Task: estimate the r2SCAN+SOC result for holes in orthorhombic YAgSe2 [P212121].
Answer: Seebeck coefficient (1e+18 cm⁻³ doping, 900 K) 588 μV K⁻¹, Seebeck coefficient (1e+19 cm⁻³ doping, 900 K) 391 μV K⁻¹, Seebeck coefficient (1e+20 cm⁻³ doping, 900 K) 208 μV K⁻¹ and Seebeck coefficient (1e+21 cm⁻³ doping, 900 K) 101 μV K⁻¹